Computed values

Ti_i in monoclinic As2Se3 (#12) was studied in r2SCAN+rVV10 (remark: the guest may have taken a host atom's site; this charge state isn't settled), where its Bader charge of the Ti atom (defect charge +4) equals 1.73 e, its Bader charge of the Ti atom (defect charge +3) equals 1.63 e and its Bader charge of the Ti atom (defect charge +2) equals 1.62 e.

Within r2SCAN meta-GGA, Ti_i in cubic MgO (#225) is found to have a Bader charge of the Ti atom (defect charge +3) of 1.86 e, a Bader charge of the Ti atom (defect charge +2) of 1.24 e, a Bader charge of the Ti atom (defect charge +1) of 0.77 e and a Bader charge of the Ti atom (defect charge 0) of 0.37 e.

Ti_Nb in B-Nb2O5 (#15) was studied in r2SCAN meta-GGA, where its Bader charge of the Ti atom (defect charge +3) equals 2.34 e, its Bader charge of the Ti atom (defect charge +2) equals 2.32 e and its Bader charge of the Ti atom (defect charge -1) equals 2.35 e.

Within r2SCAN+rVV10, Ti_Cd in wurtzite CdS is found to have a Bader charge of the Ti atom (defect charge +2) of 1.86 e, a Bader charge of the Ti atom (defect charge +1) of 1.71 e and a Bader charge of the Ti atom (defect charge 0) of 1.44 e.